DFT results

## c-BN, B-site vacancy paired with a H interstitial defect, charge -2, atom: N with 3 B at 1.47 to 1.48 Å, 1.7 Å from the defect
PBEsol ΔSCF on r2SCAN geometries results
remark: such values missed their lab check
N 1s XPS chemical shift relative to the defect-free host: -3.42 eV

## AlBrCl₂ adsorbed on the Al-terminated (110) surface of γ-TiAl
optB88-vdW//rev-vdW-DF2 results
remark: the same calculation in rev-vdW-DF2 missed its lab check on binding energies
harmonic Gibbs free energy of adsorption at 10 Pa and 200 °C: -0.72 eV
harmonic Gibbs free energy of adsorption at 10 Pa and 300 °C: -0.45 eV
harmonic Gibbs free energy of adsorption at 10 Pa and 400 °C: -0.19 eV

## HfO2 in Pca21, C migration by the interstitial mechanism, path: the lowest for long-range travel along one line, charge -2
DFT-r2SCAN results
remark: a rival form or path lies close; not checked against measurements
lowest principal component of the activation elastic dipole tensor, transition state minus the orientation average of the ground state (positive if the crystal expands): -1.6 eV
second-largest eigenvalue of the migration dipole tensor P_sad − ⟨Pgs⟩, ground state averaged over its orientations, positive sign for dilation: 4.0 eV
highest principal value of the activation elastic dipole tensor (saddle point minus orientation-averaged ground state, positive for expansion): 17.6 eV

## bcc W(110)/N/bcc W(110) junction with 7 N atoms per nm², listed from the bottom up, close-packed rows parallel
PBEsol + SOC + Landauer transport results
remark: the same calculation in r2SCAN missed its lab check on sharp joins of pure metals; an idealized interface
areal resistance: 1.27 fΩ m²
⟨R⟩, average electron reflection probability: 48.6 %
area-normalized Landauer conductance: 0.3839 ×10¹⁵ S/m²

## AlF₃ + CO dissociation channel of the isolated AlF₃(CO) molecule
PBE0-D3(BJ)//ωB97X-D3(BJ) results
remark: not checked against measurements
bond cleavage energy at 0 K: 0.64 eV

## aqueous conversion of [Ga(C2H7O7P2)(H2O)4]²⁺ (octahedral, singlet, ligand bound by 2 phosphoryl O, protonated at alcohol O and phosphoryl O ×3) to [Ga(C2H7O7P2)(H2O)5]²⁺ (octahedral, singlet, ligand bound by 1 phosphoryl O, protonated at alcohol O and phosphoryl O ×3), balanced by liquid water; ligand, in any protonation state: 1-hydroxyethane-1,1-diphosphonate
ωB97M-V/SMD//B3LYP-D4 with 12 explicit outer waters and a learned potential's vibrations results
remark: not checked against measurements; unsure by about 10 kJ/mol
ΔG°(25 °C): 21.0 kJ/mol

## pristine copper (111) substrate, surface Cu atom (bonded to 9 Cu, and to C of the adsorbate; 0.1 Å above the adsorbate-free surface's top heavy atom; one of 6 alike) beside reacted InMe3 (split into CH3In (on Cu) and 2 × CH3 (on Cu)), coverage 1.14 per nm²
r2SCAN on r2SCAN+rVV10 geometries results
remark: other products may be lower
net Bader charge of the copper atom in the ground state: 0.13 e
net Bader charge of the core-ionized copper atom, core-hole charge included: 0.63 e
range (max − min) of Cu 2p3/2 shifts over like atoms in the initial-state approximation: 0.08 eV

## aqueous cleavage of the Si-H bond of Si(OSiH3)3-H (a cluster model of silicon's native oxide) by water (helped by F⁻), 3 further explicit waters, etchant at 1 mol/L, associative path
r2SCAN-D4/SMD//B3LYP-D4 results
remark: this method missed its lab check
largest free energy barrier at 25 °C measured from the reactants or any preceding minimum: 71.2 kJ/mol
log10 of the Eyring rate constant per bond (s⁻¹) at 25 °C and 1 M etchant: 0.3

## RuAl in Pm-3m, Ge migration by the vacancy mechanism, on Al's site, paired with a vacancy of Al, rich limits set by the pure elements or spontaneous vacancies, ignoring other compounds
DFT-r2SCAN results
remark: this method missed its lab check; a structure wasn't relaxed in its final electronic state; an upper bound; the vacancy wasn't relaxed in its final electronic state; diffusion in real samples may be far faster
Ea for diffusion, equilibrium cv, Ru-rich: 5.57 eV
Ea for diffusion, equilibrium cv, Al-rich: 7.00 eV

## GaN (P63mc) with Sn on 6.25% of the Ga sites (2.7×10²¹ cm⁻³), periodic array of neutral dopants, at the undoped r2SCAN lattice, no spin-orbit coupling
DFT-r2SCAN results
remark: not checked against measurements
height of the Fermi level above the conduction band bottom for rigid-band doping of the pure crystal to the same free-electron density: 1.883 eV
D(EF) for rigid bands of the pure host at matched electron density: 3.7e+21 per eV per cm³

## gas-phase dissociative ionization e⁻ + Fe(C4H6)(CO)3 → Fe(CO)3 + 1,3-C4H6⁺ + 2 e⁻, ligand: butadiene
B2GP-PLYP-D3(BJ)//ωB97X-D3(BJ) results
remark: not checked against measurements; the double hybrid and the other functionals disagree; spin-contaminated
0 K thermochemical limit for the reaction: 12.39 eV

## the reaction SiH3OCH3* → SiH2OCH3* + H* on Si-terminated TaSi2(10-12)
r2SCAN+rVV10//rev-vdW-DF2 results
remark: not checked against measurements; the surface itself rearranges
energy of reaction with all species adsorbed separately: -0.60 eV

## alpha-Al2O3 in R-3c, Na on Al's site, charge -2
DFT-HSE06 results
on-site force constant of Na along the softest direction: 9.2 eV/Å²
Na self-force constant in the principal direction of intermediate stiffness: 15.1 eV/Å²
largest eigenvalue of the on-site force-constant matrix of Na: 15.1 eV/Å²

## a 5-atom Rh cluster on α-cristobalite SiO2(101) with 4.9 F per nm², unreacted with the surface
rev-vdW-DF2 results
remark: the same calculation in r2SCAN+rVV10 missed its lab check; rests on an intact structure that is metastable against reacting with the surface
energy of the heaped or upright form less the flat-lying form: -1.67 eV

## Hf2Ga3 in Fdd2, r2SCAN structure, axes c < a < b
DFT-HSE06 results
Fermi velocity averaged over the Fermi surface: 5.62 ×10⁵ m/s

## Cu adatom on freestanding h-BN monolayer with a B vacancy, biaxially stretched by 2%
RPBE on r2SCAN+rVV10 geometries results
remark: not checked against measurements; leaving the opening costs more
through-plane migration barrier across the sheet from the landing site: 0.76 eV